Calculated properties

Q: What does PBE give for a sheet of SnSe (lattice fixed to that of GeSe)?
A: The E$_{vac}$ − E$_{CBM}$ is 3.32 eV.